{"compound": "AlN: AlN with 1 C, 2 Sc and 1 H added, and 2 Al and 1 N removed, in charge state +1, structure ddd6d4", "method": "PBEsol", "energy relative to the initial configuration [eV]": -0.02}
{"compound": "Li3SO4Br", "space_group": "P4/nmm, No. 129", "method": "DFT (r2SCAN)", "volume [Å^3/atom]": 11.9}